crystal; space group; system; method; remark; result
GaAl; R-3m; -; PBE; -; cell volume per atom 17.6 Å3/atom
KNaGe7; P3m1; -; LDA; doubtful; near-Fermi-level density of states (DOS, window half-width ≈ 0.2 eV) 0.306 states/eV per atom
Ag2CuNiIn8; P422; -; SevenNet-l3i5 (machine-learned potential); -; compression modulus 57 GPa
La2TaNbO8; P2; neutral Ta_i defect, supercell size: 24 atoms; r²SCAN; -; "calculated largest gap near EF 2.499 eV; calculated energy gap between occupied and unoccupied states 0.228 eV"
AgGaSeTe; Cm; -; optB88-vdW; -; "near-Fermi-level density of states (DOS, window half-width ≈ 0.2 eV) 0.425 states/eV per atom; average electron speed at the Fermi level 6.668 10⁵ m/s"
(001) ScGaO3 surface; Pnma; 10.0 Å slab; HSEsol; -; calculated band gap 4.41 eV
AlSi2TaO8; I-4m2; -; r²SCAN; doubtful: it includes the strain energy of another functional's geometry; formation energy -2.92 eV atom⁻¹
Ge3Si; P3m1; neutral Vac_Si defect (site 2 of 2), 32-atom supercell, Si-rich conditions; PBEsol; -; formation energy E_f 2.13 eV
(010) ZrTiSi2 surface; P21/m; 7.4 Å slab; LDA; -; near-Fermi-level density of states (DOS, window half-width ≈ 0.2 eV) 0.597 states/eV per atom
(010) Zn4S3Se surface; Cm; 5.9 Å slab; PBE; -; ionisation energy 5.95 eV
ZrPtSn; F-43m; -; r2SCAN+D3(BJ); doubtful: it includes the strain energy of another functional's geometry; formation energy -1.16 eV atom⁻¹
YSc2InN4; Pmm2; neutral Sc-on-Y antisite, under +2% of biaxial strain in the (001) plane (on the ordered crystal's own axes), 32-atom cell; PBE0; -; "calculated largest gap near EF 2.505 eV; calculated energy gap between occupied and unoccupied states 2.505 eV"